Calculated properties

crystal & space group & system & functional & remark & surface energy [J/m²] \\
\hline
LaPdGe$_{2}$ & Cmcm, #63 & (001)-oriented surface, slab thickness = 6.6 Å & r²SCAN & - & 1.07 \\
orthorhombic Cu$_{3}$Ge & - & (001)-oriented surface, slab thickness = 4.5 Å & SevenNet-0 (machine-learned potential) & - & 0.78 \\
Y$_{2}$Ge$_{3}$ & Immm, #71 & (001)-oriented surface, slab thickness = 12.5 Å & r2SCAN+SOC & - & 1.83 \\
AcCuTeO$_{6}$ & P312, #149 & (11$\bar{2}$0)-oriented surface, slab thickness = 7.8 Å & r2SCAN+D3(BJ) & doubtful: it includes the strain energy of another functional's geometry & 1.40 \\
CuCoS$_{2}$ & R$\bar{3}$m, #166 & (11$\bar{2}$0)-oriented surface, slab thickness = 14.9 Å & r2SCAN+rVV10 & - & 1.02 \\
CdZn2S3 & R3m & (11-20) surface, 5.8 Å film & HSE & - & 0.41 \\
BaAuGa2 & Cmcm & (001) surface, 3.6 Å film & r²SCAN & - & 0.82 \\
Cd$_{3}$Zn$_{2}$Se$_{2}$Te$_{3}$ & Imm2, #44 & (100)-oriented surface, slab thickness = 4.3 Å & HSE12s & doubtful: it includes the strain energy of another functional's geometry & 0.21 \\
ZrCoCu$_{2}$ & I4/mmm, #139 & (100)-oriented surface, slab thickness = 7.2 Å & PET-OMat-S (machine-learned potential) & - & 1.91 \\
V$_{2}$CSn MAX phase & - & (11$\bar{2}$0)-oriented surface, slab thickness = 4.6 Å & rev-vdW-DF2 & doubtful: it includes the strain energy of another functional's geometry & 2.18 \\
Sn$_{4}$SbAs$_{2}$ & I$\bar{4}$2m, #121 & (101)-oriented surface, slab thickness = 5.2 Å & DFT-LDA & doubtful: it includes the strain energy of another functional's geometry & 0.62 \\
AlGaSe4Sr & P4/nbm, #125 & (100)-oriented surface, d_slab = 15.3 Å & PET-OMat-S (machine-learned potential) & - & 0.17 \\